Computed values

β-Si3N4 (0001) with surface densities of 6.0 nm⁻² for NH2 and 6.0 nm⁻² for NH, Cl atom (bonded to Si; one of 2 alike) of intact adsorbed SiCl2, at a coverage of 0.67/nm²
functional: r2SCAN ΔSCF on r2SCAN+rVV10 geometries
remark: its lab check passed, but had no case like this; at best metastable, as a reacted form is lower
binding energy E_b of the chlorine 2p3/2 level with respect to the vacuum level of the surface without adsorbates (calibrated to one measured line): 202.67 eV

alpha-GeSe (space group Pnma), Y on Ge's site
functional: HSE06
remark: a further charge may be stable; this method missed its lab check
highest thermodynamically stable charge state: 1 e
lowest stable charge state q: 0.00 e

aluminium nitride, H–Ti complex (H_i–Ti_Al), most favourable atomic arrangement for each defect charge
functional: DD-r2SCAN
remark: not checked against measurements
relaxation volume of the defect with charge 0: 5.6 Å^3
strain derivative of the formation energy in charge state 0 under tensile biaxial strain in the (001) plane: -99 meV/%
strain sensitivity of the defect formation energy under [100] uniaxial tensile stress, signed minimum over orientations (q = 0): -39 meV/%
highest slope of formation energy vs. tensile strain among defect orientations, uniaxial stress along [100], charge 0: -27 meV/%

the reaction Ru(tmm)* → Ru(CH2C(CH)CH2)* + H* on Ru/Si-terminated CsCl-type RuSi(110), tmm: trimethylenemethane
functional: RPBE//rev-vdW-DF2
activation barrier relative to the adsorbed reactant: 1.24 eV

the 180° domain wall on (100) in polar orthorhombic (Pca21) Hf0.5Zr0.5O2, with the tetragonal pattern kept and the polar layers shifted by half a cell, cations ordered in planes that alternate along c, at -1% biaxial strain across the polar axis
functional: LDA on r2SCAN+rVV10 geometries
remark: not checked against measurements
γ_DW: 510.2 mJ/m²
barrier for rigid one-step wall motion, O staying in its cation tetrahedron: 2.5 mJ/m²

CH3OH* on Si-terminated PtSi(011) (setting with b < a < c)
functional: r2SCAN+rVV10//rev-vdW-DF2
remark: the same calculation in rev-vdW-DF2 missed its lab check
adsorption energy ΔE_ads (exothermic negative): -1.03 eV
formation energy relative to CH4(g), H2O(g) and H2(g): 0.25 eV

isolated system of one neutral manganese atom and one neutral gold atom, lowest-lying state found, rV(r)/(Z_1Z_2) in atomic units
functional: scalar-relativistic r2SCAN
remark: not checked against measurements
interatomic screening function at 2.2 Å separation: -0.000185

extra Pb atom in porous OSG (SiCOH) with CH3:Si = 2:3, q = +2, ensemble mean over amorphous models, lowest-energy site in each
functional: r2SCAN
remark: the glass is a bond-switching model
atoms-in-molecules (AIM) charge on Pb: 1.52 e
total spin moment of the cell: 0 μ_B

W (110), bare, reaction HfCp(OMe)3 → Hf(C5H5)(OMe)2* + OMe* (HfCp(OMe)3 = (cyclopentadienyl)trimethoxohafnium) at a full inhibitor layer of bis(dimethylamino)dimethylsilane (bound by SiMe2(NMe2)2 → SiC4H12N* + C2H6N*; 1.3 per nm²), slab cell with a surface area of 1.48 nm²
functional: r2SCAN+rVV10
remark: a spectator ligand has slipped on or left its metal; an unconfirmed saddle; the inhibitors move aside, over an unknown barrier
Bader atomic charge of the Hf atom taking part in the reaction, at the transition state: 2.33 e
Bader atomic charge of the O atom taking part in the reaction, at the transition state: -1.22 e

GaN (P63mc) with Ge on 1.39% of the N sites (6.1×10²⁰ cm⁻³), periodic array of neutral dopants, at the undoped r2SCAN lattice, site symmetry 3m
functional: r2SCAN
remark: not checked against measurements
average Ge nearest-neighbor distance: 2.251 Å
min. NN distance of Ge: 2.231 Å
longest bond distance from Ge to its first coordination shell: 2.258 Å
off-centre displacement of germanium: 0.05 Å
total spin moment per impurity: 1 μ_B
average first-nearest-neighbor (1NN) distance at the host site prior to substitution: 1.948 Å

an extra Mo atom in amorphous SiOₓ with x = 1.5, charge 0, mean over cells' lowest sites
functional: r2SCAN
remark: this method missed its lab check; the glass is a bond-switching model
first-neighbour distance of the Mo atom: 2.20 Å

reaction CF3CH2CHF2(g) + e⁻ → CF3CH2CHF⁺(g) + F⁻(g) + e⁻, parent molecule: 1,1,1,3,3-pentafluoropropane
functional: r2SCAN-D4//ωB97X-D3(BJ)
remark: not checked against measurements
thermochemical threshold at 0 K: 10.21 eV

Al self-diffusion along the Σ11 (113)[1-10] symmetric tilt grain boundary in fcc Al
functional: r2SCAN
remark: this method missed its lab check
aluminum vacancy migration barrier in the [1-10] direction: 0.25 eV
aluminum vacancy migration barrier in the [33-2] direction: 0.72 eV
Al self-interstitial migration energy along [33-2]: 0.53 eV

the gas-phase dissociative ionization e⁻ + HfCl(NH2)2 → Hf(NH2)2⁺ + Cl + 2 e⁻
functional: B2GP-PLYP-D3(BJ)//ωB97X-D3(BJ)
remark: not checked against measurements
thermochemical threshold at 0 K: 11.47 eV

H2S adsorption on clean Ia-3 Y2O3(111), not dissociated, surface concentration 0.52E14 cm-2
functional: RPA+rSE@PBEsol//r2SCAN+rVV10
remark: not checked against measurements; at best metastable, as a reacted form is lower in r2SCAN+rVV10
adsorbate binding energy E_b (more negative = stronger binding): -0.35 eV

second activated complex formed as H3PO4 breaks the Si–N bond of Si(OH)3–NHSi(OH)3 (a cluster mimicking silicon nitride) in aqueous medium, 3 further explicit waters, etchant at 1 mol/L, associative path; at this point: Si-N breaks
functional: ωB97M-V/SMD//B3LYP-D4
Wiberg bond index of the Si–N bond to the leaving group: 0.27
net atomic charge of the silicon centre from intrinsic atomic orbitals: 1.89 e
leaving-nitrogen IAO charge: -0.99 e

R3m-structured InGaZnO4 with 7.7×10²⁰ Zr atoms per cubic centimeter in place of 6.25% of its Zn atoms, periodically doped crystal, Ga and Zn segregated by layer, neutral dopants, cell held at the pristine r2SCAN size and shape, no spin-orbit interaction
functional: TASK on r2SCAN geometries
remark: the same calculation in HSE06 missed its lab check
BM shift (undoped host, RBA, same electron density n): 1.362 eV
electron optical mass (pristine host, rigid-band model, same carrier concentration): 0.507 mₑ
unscreened plasma energy E_p for an equal density of conduction electrons in the frozen band structure of the undoped crystal: 2.04 eV

gaseous TiCpMe2⁻, triplet, anion of: (cyclopentadienyl)dimethyltitanium
functional: ωB97X-D3(BJ)
shortest central atom–ligand distance d(Ti–C): 2.226 Å
center-to-ligand d_max(Ti–C): 2.449 Å
C–Ti–C angle: 104 degrees
narrowest C-Ti-Cp angle: 127 degrees
maximum C–Ti–Cp angle: 129 degrees

hydrogenated amorphous SiC with 42 atomic percent hydrogen (simulated as Si40C44H60), reaction Si-H + HF → Si-F + H2 of one molecule with one Si-H bond, for one 1.49 Å bond picked to give a low-energy transition state, where H bonded to 1 Si is displaced from a four-coordinate Si (H at 1.49 Å, C at 1.85, 1.93 and 1.97 Å)
functional: r2SCAN on r2SCAN+rVV10 geometries
remark: barely checked against measurements; the glass is a bond-switching model; probably about 0.2 eV too low, to judge by coupled cluster on molecules
TS energy (relative to the isolated molecule and bare glass): 0.99 eV
activation energy relative to the molecule's lowest-energy state next to the bond: 1.20 eV

NH3(ads) → NH2(ads) + H(ads) on Ir(111) at a F precoverage of 7.8 nm⁻², lateral cell area: 1.03 nm²
functional: r2SCAN+rVV10//rev-vdW-DF2
remark: the same calculation in rev-vdW-DF2 missed its lab check on clean surfaces' barriers; any barrier to entering the layer is left out
TS energy vs. gas-phase reactant: -0.73 eV

a-HfO2 with a surface OH coverage of 6.7 per nm², reaction BCl3 → BCl2* + Cl*, slab cell with a surface area of 1.19 nm²
functional: rev-vdW-DF2//r2SCAN+rVV10
remark: not checked against measurements; one patch of a glass that a learned potential made; other bonds change too
ΔE, separated reactants → adsorbed products: -1.89 eV

gallium zinc oxide (amorphous, 5 Ga per 1 Zn), Ga atom (neighbours O at 1.83, 1.86, 1.87, 1.94 and 2.13 Å; nearest metal Ga at 2.91 Å; 5.11 Å from the defect) at an O vacancy (charge +1; the missing O was bonded to 3 Ga; nearest metals Ga at 1.9 Å, Ga at 2.1 Å, Ga at 2.4 Å, Ga at 2.4 Å and Ga at 3.2 Å)
functional: r2SCAN
remark: not checked against measurements; a learned potential made the glass; this method's Ga and In couplings were 30 to 70% too small in two measured radicals; the isotropic part lacks core polarization; this form is never the stable one in HSE06
isotropic average Tr(A)/3 of the ⁶⁹Ga hyperfine tensor: 35.3 MHz
gallium-69 principal hyperfine value of least magnitude: 33.7 MHz
intermediate-magnitude principal component of the gallium-69 hyperfine interaction: 34.2 MHz
⁶⁹Ga HFC tensor principal value of greatest magnitude: 38.1 MHz

aqueous cleavage of the Si-O bond of SiH-O at a corner of the cage Si4O6, whose other corners bear H (a cluster model of hydrogen silsesquioxane) by water, in neat water with 3 additional explicit waters, associative route
functional: ωB97M-V/C-PCM//B3LYP-D4
remark: this method missed its lab check
free energy of the pre-reaction complex with respect to the isolated reactants at 25 °C: 31.0 kJ/mol
ΔG(INT1, adduct) at 25 °C relative to separated reactants: 27.7 kJ/mol
ΔG(IM2) relative to isolated reactants (adduct, T = 25 °C): 65.6 kJ/mol
relative Gibbs energy of the post-reaction complex (25 °C, separated reactants as zero): -53.0 kJ/mol

bare TiN(100), reaction Ru(EtCp)(dmpd) → Ru(dmpd)* + EtCp* (Ru(EtCp)(dmpd) = (2,4-dimethylpentadienyl)(ethylcyclopentadienyl)ruthenium) at a full inhibitor layer of aniline (bound by aniline → C6H6N* + ½ H2; 4.5 per nm²), 1.78 nm² cell
functional: r2SCAN+rVV10
remark: not checked against measurements; a structure isn't fully relaxed; a surface atom is drawn up, over an unknown barrier; from a constrained structure, not a true saddle; its electronic state is in doubt
E_TS − E(separated reactants): 5.00 eV
barrier height measured from the adsorbed state: 5.55 eV
shift of the transition-state energy by the inhibitor, inhibited less uninhibited surface, each at its best site: 4.73 eV

P21/c Hf0.5Zr0.5O2 with 6.25% of the cations replaced by Sc, charge-balanced by O vacancies at 1.56% site concentration, in-plane lattice fixed to the polar phase's (111) plane at 0% biaxial strain, most stable orientation of this phase, one Hf15Zr15Sc2O63 special quasirandom structure
functional: r2SCAN+rVV10
remark: the monoclinic phase is strongly distorted
average effective coordination number of Sc: 5.7
average bond length of Sc: 2.123 Å
average effective coordination number of Hf: 6.2
average bond length of Hf: 2.113 Å
average effective coordination number of Zr: 6.2
average bond length of Zr: 2.131 Å

InGaZnO4 in a low-density amorphous state at 4.75 g/cm³, O atom (bonded to 2 In and 1 Ga; 2.88 Å from the defect) at interstitial H (charge -1; as H on metal; nearest metals Ga at 1.6 Å, Ga at 2.0 Å, Ga at 2.8 Å, Zn at 3.3 Å and In at 3.4 Å)
functional: LAK on r2SCAN geometries
remark: such values missed their lab check; a learned potential made the glass; usually not the lowest form at this charge
¹⁷O C_Q: 4.16 MHz

reaction Ru(acac)2(CO)2* → Ru(CH3C(O)CHC(CH2)O)(acac)(CO)2* + H* on Ru(0001) precovered with 5.0 H per nm², 1.59 nm² cell, acac: acetylacetonate
functional: RPBE//rev-vdW-DF2
remark: the search may have missed a lower arrangement of the layer
transition-state energy relative to that on the clean surface, both referenced to the gas phase: 0.22 eV

anatase TiO2 (space group I41/amd), vacancy of Ti next to interstitial H, in its lowest form at each charge
functional: HSE06
remark: not checked against measurements
formation enthalpy change ΔH_f of the defect (q = -3, E_F = E_VBM) at -1.5% hydrostatic volumetric strain: 56 meV
formation enthalpy change of the defect in charge state -3 with -2% equibiaxial strain in the (001) plane, Fermi energy at the valence-band edge: 472 meV
change in defect formation energy at -1% strain under uniaxial stress along [100] for charge state -3, most favorable orientation, Fermi level at the VBM: 107 meV

gaseous TiF3(NMe2), name: (dimethylamido)trifluorotitanium
functional: binary-encounter-Bethe (BEB) theory on Hartree-Fock orbitals with an ωB97M-V threshold
remark: not checked against measurements; Hartree-Fock's electronic state may differ from DFT's
σ_ion (total, electron impact, 10 eV): 0.0675 Å²
σ_ion (total, electron impact, 12 eV): 0.321 Å²
σ_ion (total, electron impact, 15 eV): 0.734 Å²
σ_ion (total, electron impact, 20 eV): 2.45 Å²
σ_ion (total, electron impact, 30 eV): 6.40 Å²
σ_ion (total, electron impact, 50 eV): 10.4 Å²

methylated amorphous SiO2 (a model of SiOCH), with 2.8 Si-CH3 and 1.4 OH per nm², phenol adsorbed, 1.45 nm² cell, gas at 10 Pa
functional: transition-state theory on ωB97M-V//r2SCAN+rVV10
remark: not checked against measurements; one patch of a glass that a learned potential made; the slab may have a lower form
log10 of the equilibrium fractional coverage by the intact molecule at 250 °C, ignoring reactions: -5.6

a-InGaZnO (In:Ga:Zn = 2:1:1), O atom (neighbours Zn at 2.00 Å (which has 3 O), In at 2.06 Å (5 O), In at 2.11 Å (5 O); 2.92 Å from the defect) at an O vacancy (charge 0; the missing O was bonded to 3 In and 1 Zn; nearest metals Zn at 1.8 Å, In at 1.9 Å, In at 2.1 Å, In at 2.2 Å and In at 3.6 Å)
functional: r2SCAN ΔSCF
remark: not checked against measurements; a learned potential made the glass; includes a lasting rearrangement of the glass
XPS chemical shift ΔE_b of the O 1s level relative to its mean in the defect-free film: -0.70 eV

TiCl4 on fluorinated β-Ga2O3(010) (2.9 terminal F and 8.7 bridging F per nm²), not dissociated, surface concentration 0.73E14 cm-2
functional: RPA@PBEsol//r2SCAN+rVV10
remark: not checked against measurements; the surface is metastable, as it has a lower form
adsorbate binding energy E_b (more negative = stronger binding): -1.19 eV